| compound | symmetry | case | functional | remark | gallium-69 contact hyperfine constant [MHz] | b(⁶⁹Ga) (axial hf term, A∥ = a + 2b) [MHz] |
|---|---|---|---|---|---|---|
| GaN | - | F_N-Mg_Ga pair, charge 0, spin 1/2, about C1 symmetry, nucleus: Ga with 3 N at 1.95 to 1.96 Å, with the most spin | PBEsol on HSE06 geometries | this charge is never the stable one; the isotropic part lacks core polarization | 1761 | 77.6 |
| alpha-Al2O3 | R-3c | C on O's site next to Ga on Al's site, charge -1, spin 1/2, about C1 symmetry, nucleus: Ga with 1 C at 1.86 Å and 5 O at 1.92 to 2.20 Å, part of the defect, 1.86 Å from the atom with the most spin | r²SCAN on HSE06 geometries | the isotropic part lacks core polarization; in a test radical the isotropic part was over 25% off the all-electron value | -116 | 9.54 |
| GaP | - | S_P-V_Ga pair, charge 0, spin 1, about C3v symmetry, nucleus: Ga with 4 P at 2.36 to 2.38 Å, 2.36 Å from the atom with the most spin, mean of 6 alike | DD-PBE0 on HSE06 geometries | rough, as it's sensitive to the k-mesh; the isotropic part lacks core polarization | -7.77 | 3.13 |
| β-Ga2O3 | #12 | Re_Ga defect, charge +1, spin 3/2, on the Ga site with 6 O at a mean 2.00 Å, about Cs symmetry, nucleus: Ga with 6 O at 1.91 to 2.13 Å, 3.11 Å from the atom with the most spin, mean of 2 alike | PBEsol on HSE06 geometries | the isotropic part lacks core polarization | 71.9 | 1.41 |
| GaAs | - | S_As-V_Ga pair, charge -1, spin 1/2, about Cs symmetry, nucleus: Ga with 4 As at 2.43 to 2.48 Å, 2.43 Å from the atom with the most spin, mean of 2 alike | hybrid DFT (HSE06) | rough, as it's sensitive to the k-mesh; the isotropic part lacks core polarization | -34.7 | 2.26 |